First-principles data

LDA run on rhombohedral CdGaAsS (11-20) surface (R3m, No. 160), 12.1 Å thick finished: ionization potential (IP) = 5.60 eV
r2SCAN run on monoclinic LuNbO4 (lutetium orthoniobate) (C2/m, No. 12), (001) slab, 13.5 Å thick finished: ionization potential (IP) = 7.69 eV
LDA run on trigonal In5AlAs6 (10-10) surface (P31m, No. 157), 6.4 Å thick finished: ionization potential (IP) = 5.42 eV
r2SCAN run on ZrI2, sheet finished: ionization potential (IP) = 4.25 eV
HSE06 run on orthorhombic Pb2CdS3 (001) surface (Immm, No. 71), 12.1 Å thick finished: ionization potential (IP) = 4.88 eV
PBEsol run on BiSb3SeTe5, sheet (remark: doubtful) finished: ionization potential (IP) = 5.02 eV
r2SCAN+SOC run on monoclinic Ba2CN2Br2 (010) surface (C2/m, No. 12), 4.6 Å thick finished: ionization potential (IP) = 5.12 eV
optB86b-vdW run on orthorhombic In2SeS (Imm2, No. 44), freestanding sheet, 2 monolayers finished: ionization potential (IP) = 5.99 eV
r2SCAN run on rhombohedral GaAlP2 (11-20) surface (R-3m, No. 166), 5.8 Å thick finished: ionization potential (IP) = 5.14 eV
r2SCAN run on NaNiO2 (P21/c), (010) surface, 4.5 Å film finished: ionization potential (IP) = 4.18 eV
HSE06 run on monoclinic Cd3S2Se (010) surface (Cc, No. 9), 3.6 Å thick finished: ionization potential (IP) = 6.28 eV
HSEsol run on Cu2SiS3, (010)-oriented film, roughly 11 angstroms thick, using the ordered phase's crystallographic axes, outermost sulfur atoms replaced by oxygen finished: ionization potential (IP) = 5.33 eV
SCAN run on tetragonal GeTe2 (germanium ditelluride) (I-42d, No. 122), (110) slab, 10.3 Å thick finished: ionization potential (IP) = 5.23 eV
LDA run on orthorhombic Sc2S2BrI (Pmm2, No. 25), freestanding sheet, 1-layer (remark: doubtful) finished: ionization potential (IP) = 6.36 eV
LDA run on orthorhombic LaI3 (lanthanum(III) iodide) (Cmcm, No. 63), freestanding sheet, 1-layer finished: ionization potential (IP) = 6.32 eV
r2SCAN run on orthorhombic ZnAlNO (100) surface (Pca2_1, No. 29), 11.0 Å thick finished: ionization potential (IP) = 5.66 eV
r2SCAN+D4 run on orthorhombic NaAuO2 (sodium aurate) (Cmcm, No. 63), (100) slab, 5.4 Å thick finished: ionization potential (IP) = 4.60 eV
LAK run on Bi2Sb2Se3Te3, freestanding sheet finished: ionization potential (IP) = 5.39 eV
HSE06 run on monoclinic LiMnF4 (010) surface (P2_1/c, No. 14), 4.6 Å thick finished: ionization potential (IP) = 9.53 eV
r2SCAN run on triclinic V2Ti2O7 (010) surface (P-1, No. 2), 15.0 Å thick finished: ionization potential (IP) = 5.54 eV
HSE12 run on tetragonal RbCaCl3 (rubidium calcium trichloride) (P4/mbm, No. 127), (100) slab, 3.7 Å thick finished: ionization potential (IP) = 7.75 eV
r2SCAN run on monoclinic Sn3Ge4 (100) surface (C2/m, No. 12), 14.1 Å thick hydrogen-passivated film finished: ionization potential (IP) = 4.42 eV
r2SCAN run on trigonal MgAcReO6 (11-20) surface (P312, No. 149), 7.9 Å thick finished: ionization potential (IP) = 6.59 eV
LDA run on rhombohedral CaMgSbI (R-3m, No. 166), freestanding sheet, 2 monolayers finished: ionization potential (IP) = 5.38 eV